First-principles data

r2SCAN+rVV10 predicts that orthorhombic GaTeCl (space group Pnnm) has a mean phonon frequency (Ga) of 172 cm-1, a mean phonon frequency (Te) of 115 cm-1 and a mean phonon frequency (Cl) of 158 cm-1.

r2SCAN gives monoclinic Ag<sub>3</sub>PtF<sub>7</sub> (space group Cm) a mean phonon frequency (Ag) of 85 cm-1, a mean phonon frequency (Pt) of 188 cm-1 and a mean phonon frequency (F) of 291 cm-1.

r2SCAN gives orthorhombic KNd<sub>2</sub>CuS<sub>4</sub> (space group Cmcm) a mean phonon frequency (K) of 107 cm-1, a mean phonon frequency (Nd) of 112 cm-1, a mean phonon frequency (Cu) of 109 cm-1 and a mean phonon frequency (S) of 223 cm-1.

r2SCAN gives monoclinic Sc<sub>4</sub>Se<sub>5</sub>S (space group C2/m) a mean phonon frequency of 168 cm-1, a Debye temperature of the mean phonon frequency of 323 K, a widest phonon gap of 0 cm-1, a zero point energy of 31.3 meV/atom and an isochoric specific heat at 298 K of 0.386 J/(g K).